DFT results

Calculations on the (11-20) surface of hexagonal SnTi4C2P [P-6m2] (d_slab = 6.3 Å) with LDA yield an average DOS within approximately ±0.2 eV of the Fermi level of 0.706 states/eV per atom.
With PBEsol, we obtain for the (010) surface of orthorhombic In2ScN3 [Immm] (d_slab = 11.6 Å) an ionisation energy of 4.2 eV.